[rev-vdW-DF2] reaction Ru(chd)(CO)3* → Ru(cyclo[CH2CHCHCHCHCH])(CO)3* + H* on Ru(0001) precovered with 10.1 O per nm², 1.59 nm² cell, chd: 1,3-cyclohexadiene: length of the breaking C-H bond in the transition state = 1.74 Å, magnitude of the imaginary frequency at the transition state in the rigid-slab approximation = 329 1/cm, Q_ads^TS (Bader, net) = 0.64 e, ΔZPE‡ (forward) = -0.12 eV